First-principles data

| Compound | Symmetry | System | Theory | Remark | Result |
|---|---|---|---|---|---|
| monoclinic Sn2SSe3 | C2 | - | DFT (r2SCAN) | - | calculated minimum vertical band gap 1.817 eV |
| monoclinic HfSSe | C2/m | - | hybrid DFT (HSE06) | - | calculated minimum vertical band gap 1.387 eV |
| rhombohedral Sn2Ge3SSe4 | R3m | - | DFT (r2SCAN) | doubtful: it relaxed to a cell whose proportions differ from the given one's by over 8% | calculated minimum vertical band gap 0.467 eV |
| tetragonal AlInSb2 | P-4m2 | -1.6% equibiaxial strain in (001) | hybrid DFT (HSE06) | - | calculated minimum vertical band gap 1.203 eV; strain energy 4.057 meV per atom; average in-plane normal stress (+ tensile, − compressive) -1.291 GPa |